DFT results

1. product complex of the gas-phase abstraction WH2Cp2 + Cl → WHCp2 + HCl, spin doublet: PBE0-D3(BJ)//ωB97X-D3(BJ) (remark: not checked against measurements; strong spin-orbit coupling is left out) ΔH(298 K) relative to separated reactants -165.8 kJ/mol
2. 3-layer WS2 nanosheet with AbA CaC AbA interlayer registry, sites labeled bottom to top, uppercase for anions, carriers induced equally by top and bottom gates, Fermi-Dirac occupations at 300 K, frozen geometry: rev-vdW-DF2 with spin-orbit coupling (remark: not checked against measurements) fraction of carriers in layer 1 from the bottom at an electron density of 1×10¹³ cm⁻² 0.24, fraction of carriers in layer 2 from the bottom at an electron density of 1×10¹³ cm⁻² 0.52, fraction of carriers in layer 3 from the bottom at an electron density of 1×10¹³ cm⁻² 0.24, fraction of carriers in layer 1 from the bottom at an electron density of 3×10¹³ cm⁻² 0.27, fraction of carriers in layer 2 from the bottom at an electron density of 3×10¹³ cm⁻² 0.45, fraction of carriers in layer 3 from the bottom at an electron density of 3×10¹³ cm⁻² 0.27
3. Mo substituting for one Al atom in the outermost atomic layer of Al-terminated Al3Ti(110): RPBE on rescaled rev-vdW-DF2 geometries (remark: the same calculation in rev-vdW-DF2 missed its lab check on pure metals) reaction energy ΔE for host + Mo(s) → Mo-substituted host + Al(s) 1.80 eV, seg. energy (ref. like site at depth 5.4 Å, negative favors this site) 0.60 eV
4. NH2 adsorbed on Ir(111) already carrying 9.7 F adatoms per square nanometre, supercell area of 1.03 nm²: r2SCAN+rVV10//rev-vdW-DF2 (remark: the same calculation in rev-vdW-DF2 missed its lab check on clean surfaces) ΔE_form (ref. NH3(g) and H2(g)) -1.19 eV, adsorption energy relative to that on the clean surface (positive = destabilized) -0.58 eV
5. alpha-alumina, substitutional P on the O site, charge q = 0, spin moment 1 μB, orientationally averaged: PBEsol (partly with r2SCAN force constants) + T-matrix and Boltzmann transport (remark: the same calculation in r2SCAN missed its lab check; leaves out scattering by the defect's spin or reorientation) defect density required to reduce the lattice thermal conductivity by 10% at 300 K 2.9e+19 cm^-3, defect density required to reduce the lattice thermal conductivity by 50% at 300 K 4.6e+20 cm^-3
6. indium arsenide in P63mc, #186, γ-line for a rigid shift of 1/3[-1-123] on the (11-22) plane, slip between atomic layers separated by 1.38 Å: LDA on r2SCAN geometries (remark: not checked against measurements) γus (normal relaxation only) 1421 mJ/m²
7. WOF3 in P212121: RPBE//rev-vdW-DF2 (remark: not checked against measurements; open d shells are described poorly without a U) harmonic-phonon ΔHf at 298 K relative to W(s), O2(g) at 1 bar and F2(g) at 1 bar -2.288 eV per atom
8. intact Hf–O bond near the amorphous HfO2/amorphous InGaZnO4 interface, 2.4 Å into the amorphous HfO2 from interface 1, total charge 0, reaction: among the atoms of Hf-O + H2, a step that breaks O-H, Hf-H, Hf-O, Hf-H, Hf-O, Hf-O, Hf-O and Hf-O and forms Zn-O, O-Hf, O-H, Hf-O, Hf-O, Hf-O and O-H: HISS (remark: one path at one site in one model; an end point may not be fully relaxed; not checked against measurements) initial-state energy relative to the isolated neutral site and gas-phase H2 1.20 eV